## two-atom system of uncharged Ne and Ca in free space, spin treatment: unrestricted, state: lowest found
scalar-relativistic ωB97M-V results
remark: unlike r2SCAN's
difference between the numbers of majority- and minority-spin electrons at 0.8 Å: 0.00

## two-atom system of uncharged Be and Cs in free space, spin treatment: unrestricted, state: lowest found
scalar-relativistic r²SCAN results
difference between the numbers of majority- and minority-spin electrons at 1.5 Å: 3
difference between the numbers of majority- and minority-spin electrons at 1.6 Å: 3
difference between the numbers of majority- and minority-spin electrons at 1.8 Å: 3
difference between the numbers of majority- and minority-spin electrons at 2 Å: 3
difference between the numbers of majority- and minority-spin electrons at 2.2 Å: 1
difference between the numbers of majority- and minority-spin electrons at 2.4 Å: 1

## two-atom system of uncharged Ga and W in free space, spin treatment: unrestricted, state: lowest found
scalar-relativistic CCSD(T) results
remark: unlike r2SCAN's
difference between the numbers of majority- and minority-spin electrons at 1.1 Å: 1

## two-atom system of uncharged Sn and Au in free space, spin treatment: unrestricted, state: lowest found
scalar-relativistic r²SCAN results
remark: spin-contaminated, so the true ground state's may differ
difference between the numbers of majority- and minority-spin electrons at 0.6 Å: 1

## two-atom system of uncharged Mn and Os in free space, spin treatment: unrestricted, state: lowest found
scalar-relativistic Hartree-Fock results
remark: unlike r2SCAN's
difference between the numbers of majority- and minority-spin electrons at 0.45 Å: 3
difference between the numbers of majority- and minority-spin electrons at 0.5 Å: 5
difference between the numbers of majority- and minority-spin electrons at 1.1 Å: 1

## two-atom system of uncharged Cr and Kr in free space, spin treatment: unrestricted, state: lowest found
scalar-relativistic LDA results
remark: unlike r2SCAN's
difference between the numbers of majority- and minority-spin electrons at 0.25 Å: 0.00
difference between the numbers of majority- and minority-spin electrons at 0.7 Å: 0.00
difference between the numbers of majority- and minority-spin electrons at 1.8 Å: 4

## two-atom system of uncharged Cu and Bi in free space, spin treatment: unrestricted, state: lowest found
scalar-relativistic r²SCAN results
difference between the numbers of majority- and minority-spin electrons at 0.45 Å: 0.00
difference between the numbers of majority- and minority-spin electrons at 0.5 Å: 0.00
difference between the numbers of majority- and minority-spin electrons at 0.6 Å: 0.00
difference between the numbers of majority- and minority-spin electrons at 0.7 Å: 0.00
difference between the numbers of majority- and minority-spin electrons at 0.8 Å: 0.00
difference between the numbers of majority- and minority-spin electrons at 0.9 Å: 0.00

## two-atom system of uncharged La and W in free space, spin treatment: unrestricted, state: lowest found
scalar-relativistic r²SCAN results
difference between the numbers of majority- and minority-spin electrons at 0.4 Å: 1
difference between the numbers of majority- and minority-spin electrons at 0.45 Å: 1
difference between the numbers of majority- and minority-spin electrons at 0.5 Å: 1
difference between the numbers of majority- and minority-spin electrons at 0.6 Å: 1
difference between the numbers of majority- and minority-spin electrons at 0.7 Å: 5
difference between the numbers of majority- and minority-spin electrons at 0.8 Å: 1

## two-atom system of uncharged Ni and Cd in free space, spin treatment: unrestricted, state: lowest found
scalar-relativistic MP2 results
remark: unlike r2SCAN's
difference between the numbers of majority- and minority-spin electrons at 1.8 Å: 2
difference between the numbers of majority- and minority-spin electrons at 2.2 Å: 0.00

## two-atom system of uncharged Cl and Os in free space, spin treatment: unrestricted, state: lowest found
scalar-relativistic CCSD(T) results
remark: unlike r2SCAN's
difference between the numbers of majority- and minority-spin electrons at 0.9 Å: 1

## two-atom system of uncharged P and Cd in free space, spin treatment: unrestricted, state: lowest found
scalar-relativistic LDA results
remark: unlike r2SCAN's
difference between the numbers of majority- and minority-spin electrons at 2.2 Å: 1

## two-atom system of uncharged Sb and Re in free space, spin treatment: unrestricted, state: lowest found
scalar-relativistic CCSD(T) results
remark: unlike r2SCAN's
difference between the numbers of majority- and minority-spin electrons at 0.45 Å: 2
difference between the numbers of majority- and minority-spin electrons at 1.8 Å: 2

## an isolated pair of neutral Fe and Tc atoms, lowest electronic state found, spin-unrestricted
scalar-relativistic r²SCAN results
remark: spin-contaminated, so the true ground state's may differ
difference between the numbers of majority- and minority-spin electrons at 0.6 Å: 3
difference between the numbers of majority- and minority-spin electrons at 1.8 Å: 3

## two-atom system of uncharged Cl and Ru in free space, spin treatment: unrestricted, state: lowest found
scalar-relativistic ωB97M-V results
remark: unlike r2SCAN's
difference between the numbers of majority- and minority-spin electrons at 1 Å: 1

## two-atom system of uncharged N and Zn in free space, spin treatment: unrestricted, state: lowest found
scalar-relativistic r²SCAN results
difference between the numbers of majority- and minority-spin electrons at 0.4 Å: 1
difference between the numbers of majority- and minority-spin electrons at 0.45 Å: 1
difference between the numbers of majority- and minority-spin electrons at 0.5 Å: 1
difference between the numbers of majority- and minority-spin electrons at 0.6 Å: 1
difference between the numbers of majority- and minority-spin electrons at 0.7 Å: 1
difference between the numbers of majority- and minority-spin electrons at 0.8 Å: 1

## two-atom system of uncharged Ru and I in free space, spin treatment: unrestricted, state: lowest found
scalar-relativistic r²SCAN results
difference between the numbers of majority- and minority-spin electrons at 0.35 Å: 3
difference between the numbers of majority- and minority-spin electrons at 0.4 Å: 3
difference between the numbers of majority- and minority-spin electrons at 0.45 Å: 3
difference between the numbers of majority- and minority-spin electrons at 0.6 Å: 1
difference between the numbers of majority- and minority-spin electrons at 0.7 Å: 3
difference between the numbers of majority- and minority-spin electrons at 0.8 Å: 1